Relaxed structures from a DFT study of a recoiling F atom in AlF3; α-AlF3 structure, bonded to 2 Al, 176-atom cell at 0 K, 28° from pointing at a bonded neighbour, on a line that passes 0.7 Å from the F atom 5.0 Å ahead

They can include metastable forms, forms that only their symmetry keeps from distorting, and reference structures, such as a clean host or a free molecule. Many lattices were held, and may come from another functional. Learned potentials proposed many of the starting structures, and made any amorphous part.

A supercell after a recoil (44 Al and 132 F atoms), relaxed in r2SCAN:
176
Lattice="-7.2661 9.7886 4.1584 -4.8441 -11.1869 4.1584 2.422 4.1951 12.4751" pbc="T T T"
F -0.898 -1.04 1.176
Al -2.363 -1.344 2.19
F -3.846 1.674 3.143
F -3.788 -6.667 3.219
F -3.806 -1.677 3.226
F -1.96 0.051 3.205
F -1.384 2.523 3.16
F -4.4 4.258 3.174
F -4.314 -4.153 3.268
F -1.399 -2.43 3.258
Al -2.403 1.475 4.245
Al -4.775 -2.74 4.296
Al -4.732 5.611 4.324
F -2.965 2.983 4.95
F -0.89 1.083 5.146
F -5.723 -7.259 5.293
F -2.835 -5.532 5.328
F -5.234 -1.333 5.312
F -3.365 0.385 5.32
F -5.758 1.17 5.29
F -7.676 2.84 5.318
F -5.79 4.544 5.33
F -8.21 5.319 5.311
F -3.344 5.25 5.301
F -5.107 -9.752 5.391
F -5.746 -3.817 5.373
F -3.357 -3.05 5.358
F -5.156 7.032 5.376
Al -4.797 0.07 6.346
Al 0.022 0.114 6.335
Al -4.758 -8.325 6.391
Al -2.379 -4.155 6.391
Al -7.177 -4.137 6.42
Al -2.344 3.954 6.442
Al -7.216 4.245 6.36
F -2.138 2.25 6.904
F -2.107 5.836 7.185
F -6.298 -0.266 7.327
F 0.387 1.573 7.315
F -4.333 -6.924 7.425
F -8.622 -4.448 7.419
F -1.945 -2.764 7.446
F -8.681 -1.128 7.43
F -3.837 -1.046 7.422
F -1.391 -0.293 7.364
F -4.468 1.419 7.438
F -6.278 3.156 7.427
F -8.672 3.934 7.388
F -3.879 3.967 7.415
F -6.797 5.65 7.397
F -6.253 8.145 7.378
F -6.2 -5.197 7.498
F -3.79 -4.473 7.481
F -6.727 -2.741 7.471
F -9.101 1.42 7.477
F -3.835 7.493 7.532
F -1.143 3.957 7.858
Al -7.246 -1.309 8.431
Al -2.367 -1.33 8.423
Al -4.81 2.853 8.438
Al -7.222 7.051 8.443
Al -4.793 -5.588 8.526
Al -12.004 -1.336 8.477
Al -9.611 2.856 8.462
Al 0.085 2.901 8.494
F -10.547 -1.683 9.439
F -5.766 -1.475 9.428
F -5.745 -6.715 9.538
F -3.339 -5.864 9.55
F -0.954 -1.664 9.489
F -2.82 0.041 9.475
F -7.697 0.092 9.464
F -10.58 1.782 9.512
F -5.789 1.764 9.511
F -0.944 1.782 9.457
F -3.391 2.531 9.49
F -8.183 2.59 9.521
F -5.274 4.232 9.505
F -3.344 5.932 9.486
F -8.21 5.965 9.508
F -5.777 6.713 9.454
F -7.62 8.435 9.504
F -5.743 10.174 9.521
F -5.136 -4.138 9.627
F -8.119 -2.407 9.559
F -3.366 -2.441 9.551
F -0.053 4.104 9.834
Al -4.909 -2.573 10.402
Al -7.208 1.466 10.539
Al -2.366 1.463 10.486
Al -4.797 5.637 10.503
Al -9.62 -2.737 10.55
F -9.209 -1.294 11.547
F -6.205 0.323 11.55
F -1.372 0.374 11.54
F -3.794 1.099 11.544
F -1.944 2.853 11.538
F -4.378 7.062 11.514
F -3.787 9.538 11.543
F -1.452 -3.063 11.551
F -6.098 -3.027 11.604
F -4.287 -1.415 11.587
F -11.037 0.42 11.621
F -8.618 1.158 11.593
F -6.739 2.837 11.602
F -8.641 4.539 11.574
F -3.819 4.557 11.558
F -6.231 5.345 11.566
F -1.389 5.364 11.554
F -6.231 8.86 11.6
F -3.643 -7.232 11.675
F 1.103 4.748 11.73
Al -7.21 -4.188 12.581
Al -9.612 0.064 12.634
Al -4.771 0.059 12.613
Al 0.059 0.059 12.584
Al -2.369 4.249 12.58
Al -7.193 4.254 12.606
Al -4.785 8.445 12.577
Al -2.122 -4.155 12.77
F -5.727 -4.616 13.536
F -3.296 -5.139 13.624
F -2.813 -2.746 13.577
F -0.937 -1.042 13.626
F -8.148 -0.282 13.628
F -3.33 -0.259 13.639
F -0.382 1.445 13.63
F -5.226 1.458 13.636
F -3.342 3.151 13.636
F -0.927 3.914 13.596
F -2.837 5.639 13.599
F -5.785 7.343 13.618
F -0.904 7.352 13.631
F -3.336 8.085 13.569
F -5.705 12.168 13.555
F -7.527 -2.79 13.687
F -5.73 -1.03 13.657
F -10.015 1.456 13.695
F -8.171 3.198 13.687
F -5.761 3.95 13.654
F -7.669 5.648 13.65
F -5.147 9.779 13.706
Al -4.755 -5.523 14.74
Al -7.176 -1.347 14.697
Al -2.346 -1.331 14.694
Al -9.584 2.848 14.721
Al -4.762 2.854 14.682
Al -7.205 7.046 14.66
Al -2.371 7.027 14.651
Al -4.741 11.218 14.696
F -4.353 -4.06 15.66
F -3.775 -1.644 15.717
F -6.73 0.066 15.73
F -3.788 1.743 15.72
F -8.559 1.805 15.748
F -6.175 2.545 15.744
F -4.327 4.255 15.713
F -9.2 4.35 15.742
F -6.266 5.942 15.742
F -3.839 6.735 15.672
F -6.788 8.422 15.715
F -6.209 10.91 15.704
F -4.384 12.688 15.678
F -6.197 -2.386 15.772
F -3.769 10.208 15.792
Al -4.776 5.653 16.75
Al -4.764 -2.723 16.79
Al -7.151 1.455 16.792
F -5.172 -1.337 17.846
F -8.124 0.377 17.843
F -5.721 1.163 17.836
F -7.621 2.898 17.798
F -5.707 4.533 17.836
F -8.003 5.427 17.886
Al -7.12 4.229 18.9
F -8.6 3.961 19.871

A supercell after a recoil (44 Al and 132 F atoms), relaxed in r2SCAN:
176
Lattice="-7.2661 9.7886 4.1584 -4.8441 -11.1869 4.1584 2.422 4.1951 12.4751" pbc="T T T"
F -0.908 -1.082 1.142
Al -2.362 -1.355 2.179
F -3.826 1.667 3.113
F -1.339 2.495 3.131
F -3.797 -6.638 3.222
F -1.395 -2.44 3.245
F -3.791 -1.677 3.238
F -1.928 0.037 3.196
F -4.378 4.249 3.175
F -4.304 -4.152 3.278
Al -2.392 1.46 4.216
Al -4.779 -2.743 4.289
Al -4.744 5.598 4.316
F -2.918 2.999 4.882
F -0.896 1.1 5.158
F -5.2 -9.809 5.301
F -5.716 -7.283 5.282
F -5.232 -1.343 5.313
F -3.386 0.399 5.285
F -5.801 1.154 5.317
F -7.691 2.856 5.324
F -5.796 4.535 5.322
F -3.352 5.243 5.316
F -8.216 5.332 5.313
F -2.838 -5.572 5.356
F -5.758 -3.839 5.35
F -3.377 -3.076 5.374
F -5.192 7.021 5.35
Al -4.751 -8.44 6.28
Al -4.797 0.073 6.342
Al 0.025 0.109 6.327
Al -2.37 -4.159 6.377
Al -7.188 -4.149 6.395
Al -2.376 3.928 6.403
Al -7.226 4.258 6.361
F -2.26 2.223 6.889
F -2.035 5.838 7.172
F -4.208 -7.052 7.29
F 0.402 1.56 7.317
F -8.605 -4.475 7.424
F -6.742 -2.762 7.433
F -1.961 -2.769 7.432
F -8.638 -1.037 7.406
F -3.807 -1.019 7.389
F -6.233 -0.316 7.386
F -1.379 -0.289 7.367
F -4.505 1.431 7.433
F -9.144 1.461 7.37
F -6.286 3.175 7.431
F -8.674 3.967 7.407
F -3.883 4 7.413
F -6.78 5.661 7.39
F -6.252 8.153 7.377
F -6.152 -5.182 7.523
F -3.807 -4.515 7.513
F -3.835 7.449 7.478
F -1.067 3.892 7.666
Al -4.725 -5.816 8.337
Al -12.016 -1.394 8.419
Al -7.216 -1.354 8.443
Al -2.375 -1.32 8.415
Al -9.623 2.842 8.423
Al -4.81 2.869 8.431
Al -7.219 7.055 8.434
Al 0.098 2.898 8.483
F -5.746 -6.711 9.43
F -10.581 -1.681 9.447
F -10.589 1.686 9.403
F -0.955 1.78 9.429
F -3.433 -5.844 9.545
F -3.419 -2.455 9.469
F -8.173 -2.435 9.5
F -5.74 -1.745 9.482
F -0.971 -1.657 9.478
F -7.605 0.035 9.507
F -2.842 0.047 9.492
F -5.778 1.789 9.518
F -8.203 2.531 9.485
F -3.381 2.552 9.473
F -5.27 4.25 9.495
F -3.343 5.947 9.461
F -8.213 5.963 9.491
F -5.777 6.73 9.454
F -7.635 8.441 9.487
F -5.748 10.183 9.5
F -0.206 4.138 9.749
Al -9.632 -2.747 10.529
Al -7.196 1.465 10.533
Al -2.366 1.489 10.488
Al -4.784 5.649 10.491
Al -4.701 -2.509 10.685
F -3.81 -3.802 11.497
F -6.146 -3.004 11.534
F -1.39 -3.03 11.547
F -9.176 -1.322 11.543
F -11.029 0.329 11.535
F -1.38 0.39 11.531
F -1.906 2.881 11.529
F -3.801 4.566 11.539
F -4.355 7.064 11.509
F -3.776 9.537 11.532
F -4.192 -1.196 11.636
F -6.181 0.38 11.578
F -8.624 1.15 11.568
F -3.784 1.228 11.596
F -6.753 2.861 11.581
F -8.645 4.55 11.56
F 1.094 4.63 11.626
F -6.22 5.354 11.554
F -1.367 5.388 11.582
F -6.221 8.842 11.561
F -3.59 -7.258 11.689
Al -7.202 -4.175 12.553
Al -2.346 -4.124 12.598
Al -9.611 0.054 12.604
Al 0.053 0.062 12.576
Al -7.19 4.273 12.597
Al -2.361 4.263 12.577
Al -4.785 8.447 12.562
Al -4.76 0.175 12.668
F -3.336 -5.19 13.627
F -5.753 -4.558 13.561
F -7.544 -2.756 13.636
F -2.835 -2.701 13.602
F -5.723 -0.993 13.643
F -0.946 -1.025 13.615
F -8.161 -0.258 13.627
F -0.402 1.445 13.624
F -10.057 1.483 13.63
F -8.203 3.198 13.625
F -3.35 3.173 13.634
F -0.93 3.922 13.612
F -7.674 5.663 13.626
F -2.853 5.651 13.595
F -5.795 7.356 13.596
F -0.914 7.352 13.614
F -3.349 8.104 13.582
F -5.728 12.215 13.608
F -3.334 -0.163 13.707
F -5.273 1.52 13.677
F -5.774 3.976 13.663
F -5.189 9.797 13.659
Al -2.371 7.031 14.644
Al -4.758 -5.529 14.709
Al -7.172 -1.34 14.674
Al -2.356 -1.324 14.684
Al -9.574 2.851 14.707
Al -4.764 2.899 14.705
Al -7.211 7.058 14.656
Al -4.744 11.196 14.679
F -4.324 -4.095 15.678
F -6.189 -2.399 15.738
F -3.783 -1.633 15.73
F -6.705 0.058 15.715
F -8.537 1.761 15.675
F -3.785 1.767 15.719
F -9.142 4.299 15.692
F -4.309 4.283 15.717
F -6.233 5.968 15.701
F -3.814 6.748 15.697
F -6.772 8.451 15.692
F -3.767 10.159 15.75
F -6.202 10.915 15.707
F -4.319 12.628 15.677
F -6.171 2.567 15.767
Al -4.795 5.676 16.749
Al -4.76 -2.741 16.766
Al -7.162 1.442 16.77
F -8.148 0.338 17.791
F -5.74 1.126 17.819
F -7.643 2.84 17.8
F -5.778 4.556 17.77
F -8.187 5.357 17.797
F -5.157 -1.376 17.865
Al -7.194 4.25 18.825
F -8.615 3.925 19.862
